First-principles data

Formula; Symmetry; Case; Theory; Remark; Calculated smallest direct gap [eV]
tetragonal lithium silver chloride (LiAg3Cl4); I-42m; (100) facet, 14.5-Å-thick slab; HLE16; -; 3.809
Ca2Ge3O8; C2/m; -; PBEsol; -; 3.501
Ag3AsS4; Pmn21; (100) surface, 3.9 Å film; r2SCAN+D3(BJ)-ATM; -; 1.750
trigonal potassium lithium lutetium antimonide (KLi2LuSb2); P-3m1; (11-20) facet, 9.2-Å-thick slab; HSEsol; -; 1.594
rhombohedral yttrium scandium nitride (YScN2); R-3m; -; r2SCAN; -; 1.075
CdZn4SSe4; I-4m2; (100) surface, 6.0 Å film; PBEsol; -; 1.646
barium zirconium nitride (BaZrN2); -; (100) thin film, around 10 Å in thickness; HSE06; -; 1.965
monoclinic SrAuSbTe3; P2_1/m; -; HSE12; -; 1.036
monoclinic Ba2HgPSb; P2_1/m; -; PBEsol; -; 0.215
orthorhombic yttrium copper oxide (YCuO3); Pnma; (100) facet, 6.2-Å-thick slab; HSE12; -; 2.347
trigonal lithium rhodium selenide (LiRhSe2); P-3m1; (10-10) facet, 9.8-Å-thick slab; MS2; doubtful: the gap is so narrow that the bands may be crossed or inverted; 0.107
(010)-oriented monoclinic CuAl2Se3I surface; Cm; 9.7-Å-thick slab; mBEEF; -; 1.277